Simulation summary

r2SCAN meta-GGA predicts that CaFeB4 in Pbam has a V/N of 9 Å³ per atom.

HSE06 hybrid DFT gives MgMnB₂₄C₄ in Imm2, orthorhombic a computed direct band gap of 2.64 eV.

r2SCAN+rVV10 predicts that TiWO₄(0 1 1) surface in P2₁/c, monoclinic has a work function of 5.1 eV.

r2SCAN with independent particles and HSE06's gap gives Zn₂BeO₃ in Imm2, orthorhombic a reciprocal dispersive power of 30.9, a polarization anisotropy of the absorption onset of 0.37 eV, a high-frequency dielectric constant ε_∞ in the independent-particle approximation of 3.44, a theoretical maximum solar cell efficiency for a film 500 nm thick of 0.7 % and a linear absorption coefficient at a wavelength of 589 nm of 0.00 per μm.